Compound & Symmetry & Case & Functional & Remark & Result \\
\hline
BeCd3O4 & #121 & on the lattice of BeZn3O4 & HSE06 & - & computed electronic band gap 1.8 eV \\
HfMo3 & P4/mmm & - & PET-OMAD-S (machine-learned potential) & without LO-TO splitting & highest Γ-point phonon frequency 235 cm⁻¹ \\
MgNb2S6 & C2/m & - & r2SCAN & - & static relative permittivity 19 \\
Ti6Nb2Pd3Pt & #107 & - & TPSS & - & electronic density of states near the Fermi level (within about 0.4 eV) 1.226 states/eV per atom \\
Ti5NbC3 & #157 & - & HSE06 & without LO-TO splitting & highest Γ-point phonon frequency 675 cm⁻¹ \\
Ga2B4As3Sb3 & #156 & - & PBEsol & - & E_f 0.2 eV per atom \\
Ag2GaBSSe3 & #1 & - & TM & doubtful: the cell isn't fully relaxed & E_f -0.2 eV per atom \\
Na2AsPS4 & #1 & - & r2SCAN+D3(BJ) & - & directionally averaged hole effective mass (harmonic mean) 1.298 mₑ \\
Cd3HgZn2Te3Se3 & Cm & - & HSE06 & - & computed electronic band gap 1.1 eV \\
InBr2Cl & #1 & - & r2SCAN+rVV10 & - & V/N 29 Å3/atom \\
MgHg3ZnTe5 & #160 & +1.2% uniaxial strain along [11-20] & PBEsol & - & computed minimum direct band gap 0.146 eV \\
Ti3CN2 & #139 & - & PBEsol & - & V/N 9 Å3/atom \\